| Formula | Space group | Case | Functional | Remark | Result |
|---|---|---|---|---|---|
| CaGa6Pd | P4/mmm | - | r²SCAN+rVV10+SOC | - | density of states within about 0.2 eV of the Fermi level 0.239 states/eV per atom |
| PtTiY | P4/nmm | at the lattice parameters of YScPt | r2SCAN | - | density of states within about 0.2 eV of the Fermi level 1.059 states/eV per atom; Drude plasma energy (mean over directions) 2.972 eV; Drude plasma energy (in the basal plane) 3.199 eV; Drude plasma energy (along c) 2.457 eV; resistivity times mean free path, ρλ (mean over directions) 15.45 10⁻¹⁶ Ω m²; resistivity times mean free path, ρλ (in the basal plane) 14.52 10⁻¹⁶ Ω m² |
| HfNi6Al | P4/mmm | - | LDA | - | density of states within about 0.2 eV of the Fermi level 0.697 states/eV per atom |
| ScW5 | Cmmm | - | OFR2 | - | density of states within about 0.2 eV of the Fermi level 0.643 states/eV per atom |
| ScZrRuCo | F-43m | - | r²SCAN+SOC | doubtful: a missing or small moment may come from starting with too little spin, or none | density of states within about 0.2 eV of the Fermi level 0.436 states/eV per atom |
| W2MoNi | P4/mmm | - | PBEsol | - | density of states within about 0.2 eV of the Fermi level 0.808 states/eV per atom; mean Fermi velocity 5.304 10⁵ m/s; shear modulus (Hill average) 87.25 GPa; Young's modulus (Hill average) 237.4 GPa; elastic constant C11 334.6 GPa; elastic constant C12 262.1 GPa |
| C2MoSi | R3m | - | r2SCAN | - | density of states within about 0.2 eV of the Fermi level 0.362 states/eV per atom; mean Fermi velocity 3.205 10⁵ m/s |
| Ge2NbTa2Zr | P4mm | - | HSE06 | - | density of states within about 0.2 eV of the Fermi level 0.311 states/eV per atom |
| CsCl-type InPd | - | (111)-plane biaxial strain: -2% | PBEsol | - | density of states within about 0.2 eV of the Fermi level 0.335 states/eV per atom; mean Fermi velocity 10.36 10⁵ m/s; energy relative to the unstrained cell 9.960 meV/atom; mean in-plane stress, positive in tension -4.743 GPa |
| Cu2GdMg | Fm-3m | - | PBEsol | - | density of states within about 0.2 eV of the Fermi level 0.776 states/eV per atom; mean Fermi velocity 4.500 10⁵ m/s; spin polarisation near the Fermi level 0.06 %; shear modulus (Hill average) 21.77 GPa; Young's modulus (Hill average) 59.55 GPa; elastic constant C11 107.8 GPa |
| BaCaIn2O2Sr4 | I4/mmm | strained +3.38% in shear between [001] and [100] | r²SCAN+D3(BJ) | - | density of states within about 0.2 eV of the Fermi level 0.734 states/eV per atom; energy relative to the unstrained cell 3.558 meV/atom; shear stress 1.214 GPa |
| CaPt5 | P6/mmm | - | HSE06 | - | density of states within about 0.2 eV of the Fermi level 0.432 states/eV per atom |